Calculated properties

Task: estimate the HSE06, on the structure from r2SCAN result for B-type Gd₂Si₂O₇.
Answer: clamped-ion dielectric permittivity ε(∞) 3.25